Simulation summary

## orthorhombic calcium chloride(010) surface (space group Pnnm), slab thickness = 13.0 Å
GGA-PBEsol results
calculated smallest direct gap: 5.350 eV
measured: bulk CaCl2 (Pnnm): band gap 10.5 eV (single crystal, XPS and quantum yield)

## HgCdTe2(11-20) surface (space group P3m1), slab thickness = 4.6 Å
HSEsol results
calculated smallest direct gap: 2.583 eV

## Al2Si2O7 (space group C2/c), (001) surface, 8.8 Å film
HSE06@PBE results
calculated smallest direct gap: 6.642 eV

## niobium(V) oxide (Nb2O5) (space group Pmmn), (010)-oriented surface, slab thickness = 12.9 Å
HSE06@PBE results
calculated smallest direct gap: 4.337 eV
measured: bulk Nb2O5 (orthorhombic, Pbam): band gap 3.5 eV